First-principles data

orthorhombic Si2N2O [Cmc21, #36], substitutional boron impurity at the silicon site (B_Si), 1/12 substitution by MS2 (remark: doubtful: it includes the strain energy of another functional's geometry) → substitution energy E_sub 3.09 eV
SnCoO2 [R-3m], Sb substituting for Sn, 1 in 7 by PET-OMAD-S (machine-learned potential) → substitution energy E_sub 0.49 eV
orthorhombic MgZnO2 [Pmmm, #47], substitutional copper impurity at the magnesium site (Cu_Mg) (site 1 of 2), 1/12 substitution by GGA-PBEsol → substitution energy E_sub 4.95 eV
HfTaPtSe6, S substituting for Se (next to 1 Hf and 2 Ta) in a sheet, 1 in 18 by DFT-LDA → substitution energy E_sub -0.58 eV
orthorhombic Sn3GeO8 [Cmmm, #65], substitutional gallium impurity at the tin site (Ga_Sn) (site 1 of 2), 1/6 substitution by PET-OMat-S (machine-learned potential) → substitution energy E_sub 1.37 eV
monoclinic SnGe4STe4 [Cm, #8], substitutional bromine impurity at the tellurium site (Br_Te) (site 4 of 4), 1/12 substitution by rVV10 → substitution energy E_sub -0.08 eV
trigonal SnGe4Si [P3m1, #156], substitutional arsenic impurity at the germanium site (As_Ge) (site 7 of 8), 1/24 substitution by GGA-PBE (remark: doubtful) → substitution energy E_sub 0.35 eV
TiMoSeTe3 [P3m1], Sb substituting for Mo, 1 in 4 by rev-vdW-DF2 (remark: doubtful) → substitution energy E_sub 2.52 eV